Simulation summary

Compound & Symmetry & Case & Method & Result \\
\hline
monoclinic Cu11Zn & P2/m, monoclinic & - & r2SCAN & colour parameter L* 86; CIELAB a* 2; CIE b* 9; C* value in CIELAB color space 9 \\
orthorhombic FrCuInF6 & Imma, orthorhombic & - & r2SCAN shifted to the HSE06 gap & n(0) 1.48; ε∞ 2.20; 589 nm refractive index 1.49; static electronic birefringence 0.048; Δn(589 nm) 0.052; Abbe number 74 \\
trigonal RaMnO2 & P3121, trigonal & - & r2SCAN & AFM–PM transition temperature TN 307 K; T_ord (mean field) 470 K; Curie-Weiss temperature θCW -501 K; magnon band width 52 meV; spin-wave velocity along the fastest direction 18 km s⁻¹ \\
monoclinic RbSbCl2F2 & P2/c, monoclinic & - & r2SCAN+rVV10 & VB1–VB2 splitting 0.10 eV \\
monoclinic MnSbS2Cl & C2/m, monoclinic & - & r2SCAN & density-of-states mass md* for holes 2.2 mₑ; valence band effective density of states Nv at 300 K 8.3e+19 per cm³; ΔE to next VB (same spin) 0.17 eV \\
hexagonal Sc6CuP2 & P-62m, hexagonal & - & r2SCAN & minimum Sc–Cu interatomic distance 2.65 angstrom; minimum Sc–P interatomic distance 2.74 angstrom \\
tetragonal InGa2Sn2 & P4/mbm, tetragonal & Mössbauer hyperfine parameters of 119Sn & r2SCAN & Sn isomer shift δ (vs. CaSnO3 or SnO2) 2.68 mm/s; Mössbauer quadrupole splitting of tin 0.41 mm/s; principal EFG component Vzz at the Sn site -4.54 ×10²¹ V/m²; quadrupole asymmetry parameter for tin 0.79 \\
monoclinic Li2NbO2N & C2/c, monoclinic & - & r2SCAN & O quadrupolar coupling magnitude 0.600 MHz; maximum oxygen nuclear quadrupole resonance (NQR) frequency 0.175 MHz; principal EFG component Vzz at the N site -2.66 ×10²¹ V/m²; quadrupole asymmetry parameter for nitrogen 0.27; N quadrupolar coupling magnitude 1.32 MHz; maximum nitrogen nuclear quadrupole resonance (NQR) frequency 1.07 MHz \\
cubic BaVO3 & Pm-3m, cubic & - & HSE06 & calculated smallest valence-to-conduction band separation at the same k-point 1.81 eV \\
tetragonal Y3ZrIr4 & P4/mmm, tetragonal & - & r2SCAN & reflectance dip wavelength 430 nm; reflectance at the local minimum of the reflection spectrum 35 % \\
Y6RhO12 & R-3 & - & r2SCAN & band gap pressure coefficient -11.7 meV/GPa; calculated slope of Eg versus the natural logarithm of volume 1.80 eV; calculated logarithmic volume derivative of the minimum direct bandgap 1.91 eV; volume scaling exponent of the magnetic moment 0.18; bulk modulus (K) 154 GPa \\
monoclinic C8H7CuO2S & Pc, monoclinic & - & r2SCAN+rVV10 & electron effective mass 1.20 mₑ \\
trigonal CoAl2O4 & P3m1, trigonal & - & r2SCAN+U & density of states effective mass for electrons 12 mₑ; Nc at 300 K 9.9e+20 per cm³; ΔE to next CB (same spin) 0.13 eV; energy separation to the opposite-spin conduction band minimum 0.07 eV; effective mass (holes) 9.4 mₑ; density-of-states mass md* for holes 6.7 mₑ \\
triclinic V2Pd3Au2 & P-1, triclinic & - & r2SCAN & absolute value of the spin moment μS at the V site (SOC included) 1.72 Bohr magnetons \\
tetragonal Ba2InZrO6 & P4/mmm, tetragonal & - & r2SCAN & zirconium 4d occupation number per atom 1.9; DOS-weighted average of E − EF over occupied Zr 4d states -2.63 eV; oxygen 2p occupation number per atom 5.0; DOS-weighted average of E − EF over occupied O 2p states -1.51 eV \\
triclinic C12H9CdCl2N3 & P-1, triclinic & - & r2SCAN+rVV10 & electron effective mass 8.00 mₑ \\
orthorhombic TiWTc & Cmcm, orthorhombic & - & r2SCAN & density of states at the Fermi level 0.41 per eV per atom \\
tetragonal Fe2Pd3Cu & P4/mmm, tetragonal & - & r2SCAN & iron 3d occupation number per atom 6.5; DOS-weighted average of E − EF over occupied Fe 3d states -3.31 eV; palladium 4d occupation number per atom 9.4; DOS-weighted average of E − EF over occupied Pd 4d states -3.27 eV; copper 3d occupation number per atom 9.8; DOS-weighted average of E − EF over occupied Cu 3d states -2.24 eV \\
Mg2TeS & I-42d & - & HSE06 & calculated bandgap 3.40 eV \\
hexagonal ZrRh6Si4 & P-6m2, hexagonal & - & r2SCAN & unscreened Drude ħω_p 3.33 eV; lowest principal unscreened plasma frequency 3.07 eV; lowest plasmon energy 19.43 eV; total solar absorptance of an opaque surface 46 %; luminous transmittance of a 10 nm thick film 22 %; bandwidth of hyperbolic dispersion 0.00 eV \\
tetragonal Y2Ni4ZnP3 & P-4m2, tetragonal & - & r2SCAN & Im ε_inter at ħω = 3 eV 9.9; Im ε_inter at ħω = 5 eV 9.6 \\
monoclinic Na3AlCr2S6 & C2/m, monoclinic & - & r2SCAN & mean combined spin moment of each Cr atom and the polarization it induces 3 Bohr magnetons \\
orthorhombic NiIr3 & Imm2, orthorhombic & - & r2SCAN & rigidity modulus 139 GPa; modulus of elasticity in tension 364 GPa; negative ratio of transverse to axial strain 0.31; crystal density 19.5 g/cm³; bulk modulus (K) 323 GPa; Ranganathan–Ostoja-Starzewski anisotropy index 0.44 \\
monoclinic La2Pd6AuB & C2/m, monoclinic & - & r2SCAN & rigidity modulus 27.4 GPa; modulus of elasticity in tension 75.6 GPa; negative ratio of transverse to axial strain 0.38; crystal density 9.81 g/cm³; bulk modulus (K) 99.4 GPa; Ranganathan–Ostoja-Starzewski anisotropy index 4.6 \\
orthorhombic LiAsF6·H2O & Imma, orthorhombic & - & r2SCAN & minimum H–O interatomic distance 0.97 angstrom; minimum As–F interatomic distance 1.73 angstrom; minimum Li–F interatomic distance 2.03 angstrom \\
orthorhombic LaZr2Si4 & Immm, orthorhombic & - & r2SCAN & La 5d partial density of states at the Fermi level per eV per La atom 0.38; La 4f partial density of states at the Fermi level per eV per La atom 0.11; Zr 4d partial density of states at the Fermi level per eV per Zr atom 0.66; Si 3p partial density of states at the Fermi level per eV per Si atom 0.15 \\
monoclinic Ca2NiC2 & C2/c, monoclinic & - & r2SCAN & principal EFG component Vzz at the Ca site 3.43 ×10²¹ V/m²; quadrupole asymmetry parameter for calcium 0.44; Ca quadrupolar coupling magnitude 3.39 MHz; maximum calcium nuclear quadrupole resonance (NQR) frequency 0.712 MHz; principal EFG component Vzz at the Ni site -4.93 ×10²¹ V/m²; quadrupole asymmetry parameter for nickel 0.13 \\
orthorhombic VW3Mo4 & Pmmm, orthorhombic & - & r2SCAN & volume-normalized absorption cross section of a small nanosphere in water (400–700 nm) 10 μm²/μm³; volume-normalized absorption cross section of a small nanosphere in water (700–1350 nm) 4.2 μm²/μm³ \\
rhombohedral Sc4Ni2Pd & R-3m, rhombohedral & - & r2SCAN & mean Bader charge on scandium atoms 1.43 e; mean Bader charge on nickel atoms -2.01 e; mean Bader charge on palladium atoms -1.72 e \\
tetragonal Sr2RhAu3Sn4 & P-4m2, tetragonal & - & r2SCAN & mean Sr Bader volume 20.1 Å^3; mean Rh Bader volume 24.0 Å^3; mean Au Bader volume 28.3 Å^3; mean Sn Bader volume 23.9 Å^3 \\
monoclinic C12H28Cd3N30O2 & C2, monoclinic & - & r2SCAN+rVV10 & electron effective mass 2.80 mₑ \\
monoclinic Bi2HgO4 & C2/m, monoclinic & - & r2SCAN+rVV10 & in-plane electron mass 0.65 mₑ; density of states effective mass for electrons 1.2 mₑ; Nc at 300 K 3.3e+19 per cm³; ΔE to next CB 0.26 eV; effective mass (holes) 1.2 mₑ; mh* (∥ layers) 1.2 mₑ \\